First-principles data

1. LiBiMo2O8 in I-4: r2SCAN meta-GGA mean Bader charge (Li) 0.94 e, mean Bader charge (Bi) 2.16 e, mean Bader charge (Mo) 2.75 e, mean Bader charge (O) -1.08 e
2. tetragonal Mn6FeZnN2 in P4/mmm, tetragonal: r2SCAN meta-GGA mean Bader charge (Mn) 0.57 e, mean Bader charge (Fe) 0.31 e, mean Bader charge (Zn) -0.48 e, mean Bader charge (N) -1.64 e
3. tetragonal ScZr2Ni3 in P4/mmm, tetragonal: r2SCAN meta-GGA mean Bader charge (Sc) 1.49 e, mean Bader charge (Zr) 1.39 e, mean Bader charge (Ni) -1.43 e
4. PdSiS in Pca21: r2SCAN meta-GGA mean Bader charge (Pd) -0.44 e, mean Bader charge (Si) 1.36 e, mean Bader charge (S) -0.91 e
5. orthorhombic MgCdTe2 in Pmc2_1, orthorhombic: r2SCAN+rVV10 mean Bader charge (Mg) 1.60 e, mean Bader charge (Cd) 0.62 e, mean Bader charge (Te) -1.11 e
6. monoclinic LaAgTe2 in P2_1/c, monoclinic: r2SCAN+rVV10 mean Bader charge (Ag) 0.15 e, mean Bader charge (La) 1.74 e, mean Bader charge (Te) -0.94 e
7. HfZr4N5 in I4/m: r2SCAN meta-GGA mean Bader charge (Hf) 2.12 e, mean Bader charge (Zr) 1.96 e, mean Bader charge (N) -1.99 e
8. tetragonal Pt7AlSi2 in I4/mmm, tetragonal: r2SCAN meta-GGA mean Bader charge (Pt) -0.78 e, mean Bader charge (Al) 2.15 e, mean Bader charge (Si) 1.66 e